Simulation summary

When trigonal VPt2S5Se in P3m1 is calculated with LAK, the mean density of states in a window of roughly ±0.2 eV centred on E_F is 0.179 states/eV per atom, the spin polarization near E_F is 77.79 % and the largest on-site spin moment is 1.370 μB.
When cubic MgAu2Sn in Fm-3m is calculated with r²SCAN, the calculated E_g is 0.00 eV.
We ran SOGGA on rhombohedral Mg2Zn5S7 in R3m and found that its ΔE_f is -0.92 eV/atom.
We ran r²SCAN on tetragonal ZrTiCl4F2 in I4/mmm and found that its mean density of states in a window of roughly ±0.4 eV centred on E_F is 0.376 states/eV per atom, its spin polarization near E_F is 77.00 %, its maximum phonon frequency at Γ (simulation cell) is 494.5 1/cm and its largest on-site spin moment is 1.215 μB.